* perovskite BaTiO3 with 2 Ta for Ti and 1 Ba vacancy in 8 formula units, lowest arrangement found, stress-free, space group Cm: LDA (remark: not checked against measurements) calculated band gap 1.87 eV
* cerium-doped tetragonal-phase ZrO2 (P42/nmc), doping level 6.25% of cation sites, film constrained in plane to the (111) net of the polar phase, biaxially strained by +1%, own lowest-energy orientation, alloy modeled by one Zr30Ce2O64 SQS: HSE06 on r²SCAN+rVV10 geometries (remark: not checked against measurements) calculated band gap (counting any defect levels) 4.23 eV